DFT results

| Formula | Symmetry | Method | Volume [Å³ per atom] |
|---|---|---|---|
| Pt9Cu3B5 | P-62m | r2SCAN | 12 |
| tetragonal Ti2TaCo | P4/mmm | r2SCAN | 15 |